First-principles data

Formula & Symmetry & Theory & γ$_{surf}$ [J/m²] \\
\hline
cubic GdNi$_{2}$(111) surface & Fd$\bar{3}$m, #227 & r2SCAN & 1.55 \\
triclinic PbCuAsO$_{4}$(110) surface & P$\bar{1}$, #2 & r2SCAN+U & 0.34 \\